DFT results

zinc monoselenide (space group P6₃mc), [112̄0] axis strained uniaxially by -1.6% by GW (G₀W₀@PBE) => calculated smallest direct gap 2.430 eV; vs measured: unstrained ZnSe (F-43m): band gap = 2.8 eV (bulk)
TiSn₂S₆ (titanium tin sulfide) (space group R3̄) by HSE06+D3(BJ) => ΔHf -0.86 eV/atom